| Compound | Symmetry | System | Functional | Remark | Result |
|---|---|---|---|---|---|
| Zn$_{2}$AlO$_{2}$N | Cmc2$_{1}$ | C at the O position, atomic chemical potentials pinned by the products of host decomposition | r2SCAN with HSE06 band edges | further charges may be stable | formation energy with Fermi level at valence band top (charge +4) -0.45 eV; formation energy with Fermi level at valence band top (charge +3) 0.73 eV |
| Ba$_{2}$TiS$_{4}$ | P2$_{1}$/m | Nb at the Ti position, growth conditions giving the lowest defect formation energy | r2SCAN+rVV10 with HSE06 band edges | further charges may be stable | formation energy with Fermi level at valence band top (charge -1) 4.22 eV |
| monoclinic ZrO2 | P21/c | interstitial Ti, in the growth that favours it most | r2SCAN with HSE06 band edges | - | formation energy with Fermi level at valence band top (charge +1) -1.37 eV |
| Ba2ZnMoO6 | Fm-3m | Nb on Mo's site, in the growth that favours it most | r2SCAN with HSE06 band edges | - | formation energy with Fermi level at valence band top (charge -1) 2.13 eV |
| 1T-SnSe$_{2}$ | P-3m1 | N at the Se position, growth conditions giving the lowest defect formation energy | r2SCAN+rVV10 with HSE06 band edges | - | formation energy with Fermi level at valence band top (charge 0) 3.38 eV; formation energy with Fermi level at valence band top (charge -1) 4.15 eV |
| hexagonal BaAl2O4 | P63 | O vacancy, site 6c at 0.18 0.68 0.74, in the growth that favours it most | r2SCAN with HSE06 band edges | further charges may be stable | formation energy with Fermi level at valence band top (charge +1) -2.55 eV; formation energy with Fermi level at valence band top (charge 0) 0.83 eV |
| cotunnite HfO2 | Pnma | N on O's site, site 4c at 0.48 0.25 0.84, in the growth that favours it most | r2SCAN with HSE06 band edges | further charges may be stable | formation energy with Fermi level at valence band top (charge 0) 2.48 eV; formation energy with Fermi level at valence band top (charge -1) 4.32 eV |
| Ba2VN3 | Cmce | W on V's site, in the growth that favours it most | r2SCAN with HSE06 band edges | further charges may be stable | formation energy with Fermi level at valence band top (charge +1) -1.91 eV; formation energy with Fermi level at valence band top (charge 0) 0.44 eV |